Simulation summary

Within DFT (PBEsol), an isolated W adatom on Ir(110) is found to have an adatom–Ir bond length (shortest) at the lowest-barrier diffusion transition state of 2.34 Å, an adatom height at the transition state of the easiest hop, relative to the clean surface's outermost atom of 0.86 Å, an atoms-in-molecules (AIM) charge at the saddle point of the minimum-barrier hop of 0.92 e and a Hirshfeld spin moment (absolute value) of the diffusing adatom at the top of the lowest hopping barrier of 0.00 μB.